{"formula": "zinc-blende GaP", "sg": "F-43m", "case": "P on Ga's site, charge +2, Td symmetry", "xc": "RPBE at r2SCAN's lattice", "remark": "further local modes may be missing", "average distance between the defect P atom and 4 neighboring P atoms (64-site supercell, single k-point) [Å]": 2.250}